Simulation summary

[scalar-relativistic r2SCAN] single gas-phase pair of neutral O and Hg atoms, minimum-energy electronic state among those found: HOMO eigenvalue at an interatomic distance of 0.2 Å = -3.84 eV, HOMO eigenvalue at an interatomic distance of 0.25 Å = -4.09 eV, HOMO eigenvalue at an interatomic distance of 0.3 Å = -6.37 eV, HOMO eigenvalue at an interatomic distance of 0.35 Å = -6.87 eV, HOMO eigenvalue at an interatomic distance of 0.4 Å = -6.91 eV, HOMO eigenvalue at an interatomic distance of 0.45 Å = -7.18 eV
[RPBE] In solute atom at the Σ9 (221) symmetric tilt grain boundary about the [1-10] axis in body-centred cubic Mo, one segregated atom for every 0.89 nm² of boundary (remark: the same calculation in r2SCAN missed its lab check): energy change on moving the solute from a substitutional site in bulk Mo to the most stable segregation site = -1.27 eV
[rev-vdW-DF2] step from Si2H6* + Cl* to SiH3SiH2* + HCl* on the C49-TiSi2(021) slab terminated by silicon (axes chosen so that b > c > a) (remark: this method missed its lab check; DFT didn't follow the whole path): activation energy Ea (reference: reactants adsorbed separately) = 0.90 eV
[transition-state theory on r2SCAN+rVV10] non-crystalline SiO2 with 4.1 surface OH groups per square nanometer, reaction O-H* + Ru(dmbd)(CO)3 → O-Ru(CO)3(dmbd·H)* (Ru(dmbd)(CO)3 = tricarbonyl(2,3-dimethylbutadiene)ruthenium) at a full inhibitor layer of butylphosphonic acid (bound by BuPO3H2 + OH* → PC4H10O3* + H2O; 3.4 per nm²), less one molecule per cell,, at a gas pressure of 10 Pa, in a 1.45 nm² simulation cell (remark: not checked against measurements; an unconfirmed saddle; one patch of a glass that a learned potential made; the slab has a lower form; with estimated vibrations): log10 of the prefactor of the reaction from the adsorbed state in s⁻¹ at 250 °C = 13.7, lg(k/s⁻¹) for the reaction starting from the adsorbed state, 250 °C = -4.2
[harmonic transition-state theory on rev-vdW-DF2] reaction W((CH3)3CN)2(N(CH3)2)2* → W((CH3)3CN)(N(CH3)2)2* + (CH3)3CN* on Si-terminated tetragonal WSi2(112) (remark: this method missed its lab check on barriers): log10 k_fwd (s⁻¹) at 200 °C = -7.1, log10 k_fwd (s⁻¹) at 300 °C = -3.8, log10 k_fwd (s⁻¹) at 400 °C = -1.5, log10 of the backward rate constant in site⁻¹ s⁻¹ at 300 °C and unit coverages = -17.6, log10 of the reactive sticking coefficient at 300 °C = -3.8
[rev-vdW-DF2] the reaction CH3CH2CH2* → CH3CHCH2* + H* on Al/Ir-terminated IrAl(110) (remark: not checked against measurements): ΔE_rxn (species adsorbed separately) = -0.60 eV
[ωB97M-V//ωB97X-D3(BJ)] electron-induced dipolar dissociation of gaseous TeOBr into O⁻ and TeBr⁺ (remark: not checked against measurements): reaction threshold energy from thermochemistry at 0 K = 10.64 eV
[PBE0-D3(BJ)//ωB97X-D3(BJ)] the gas-phase dissociation B2(OH)4 → HOBB(OH)2 + OH, parent molecule: tetrahydroxydiboron (remark: not checked against measurements): bond dissociation energy at 0 K = 6.12 eV
[GGA-PBEsol] perovskite SrTiO3, (001) film clamped to the lattice of SrVO3, space group I4cm (remark: not checked against measurements): elastic strain energy relative to the stress-free state = 36.1 meV per formula unit, mean in-plane stress σ∥ (tension positive) = -5.5 GPa, epitaxial strain (biaxial, positive if tensile) = -2.11 %
[HSE06 on r2SCAN geometries] amorphous Ga-Zn mixed oxide with a molar Ga-to-Zn ratio of 1:5, O atom (bonded to 2 Ga and 2 Zn; 3.46 Å from the defect) at an O vacancy (charge +2; the missing O was bonded to 1 Ga and 2 Zn; nearest metals Zn at 2.0 Å, Ga at 2.0 Å, Zn at 2.5 Å, Zn at 3.2 Å and Ga at 3.2 Å) (remark: such values missed their lab check; a learned potential made the glass): ¹⁷O C_Q = -2.30 MHz
[ωB97M-V/SMD//B3LYP-D4] the aqueous cleavage of the Si-O bond of Si(OSiH3)F2-OSiH3 (a cluster model of SiO2) by HF, 6 further explicit waters, etchant at 1 mol/L, associative path (remark: this method missed its lab check): ΔG‡(25 °C, largest rise from reactants or any earlier minimum) = 41.0 kJ/mol, log10 k (Eyring, per bond, k in s⁻¹, 25 °C, 1 M etchant) = 5.6, log_10 of the per-bond second-order Eyring rate constant (M⁻¹ s⁻¹) at 25 °C in the dilute limit = 5.6
[dielectric-dependent range-separated hybrid r2SCAN] Au adatom on freestanding monolayer 1T-SnSe2 (remark: depends on the cell's size; such values missed their lab check): ε(0/−) − Ev = 2.03 eV, Ec − ε(0/−) = 0.33 eV, absolute (0/-1) transition level (vacuum level = 0) = -5.01 eV
[r²SCAN] amorphous Ga-Zn oxide (Ga:Zn = 1:2), O atom (bonded to 1 Ga and 3 Zn; 3.69 Å from the defect) at interstitial H (charge +1; as a hydroxyl; nearest metals Zn at 2.5 Å, Zn at 2.5 Å, Zn at 2.5 Å, Zn at 2.9 Å and Ga at 2.9 Å) (remark: not checked against measurements; a learned potential made the glass; without the cell's charged background, about 0.2 eV higher per unit of positive charge; with the core hole its sign may differ): initial-state O 1s core-level shift (CLS) from the mean O binding energy in the defect-free film = 1.10 eV, O 1s BE shift (initial state only, same atom, defective minus pristine) = 0.06 eV
[r2SCAN+rVV10] freestanding (100)-oriented film of θ-phase Al2O3 (C2/m, 5 cation layers thick), hkl relative to a 11.8 Å × 2.9 Å × 5.6 Å cell, unpassivated (remark: not checked against measurements): mean Bader charge of the cations in cation layer 1 from the higher-vacuum-level face = 2.49 e, mean Bader charge of the cations in cation layer 2 from the higher-vacuum-level face = 2.50 e, mean Bader charge of the cations in cation layer 3 from the higher-vacuum-level face = 2.50 e, mean Bader charge of the cations in cation layer 4 from the higher-vacuum-level face = 2.51 e, mean Bader charge of the cations in cation layer 5 from the higher-vacuum-level face = 2.50 e
[HISS] β-Ga2O3 [C2/m], vacancy of O, on the O site with 3 Ga neighbours at a mean 1.91 Å, net spin 0 μB at charge +2 and 1 μB at charge +1, in a metastable form at charge +2 (remark: one charge is never the lowest (negative U)): total mass-weighted distortion ΔQ (+2/+1) = 8.01 amu^½ Å, ΔR_max between charge states +2 and +1 = 0.90 Å
[r2SCAN with HSE06 band edges] TiZrPb2O6 [R3m], phosphorus interstitial (remark: a lower state may be missing; the guest may have taken a host atom's site): minimum stable charge state = -3 e